DFT results

[transition-state theory on rev-vdW-DF2//r²SCAN+rVV10 (no better than guessing on published processes)] clean Ru(0001) vs. amorphous Al2O3 with 7.2 OH/nm², initial uptake of (ethylcyclopentadienyl)(pyrrolyl)ruthenium with no inhibitor, precursor at 10 Pa (remark: this method missed its lab check on sticking probabilities; first steps on ideal surfaces, not a film's selectivity; one patch of a glass that a learned potential made; the slab has a lower form; this approach missed its lab check on selectivity; uptake on Al2O3 is rough; uptake on Ru(0001) may be too high): decadic logarithm of the uptake rate ratio r(Ru(0001))/r(Al2O3) at 150 °C = 0.0, decadic logarithm of the uptake rate ratio r(Ru(0001))/r(Al2O3) at 350 °C = 5.8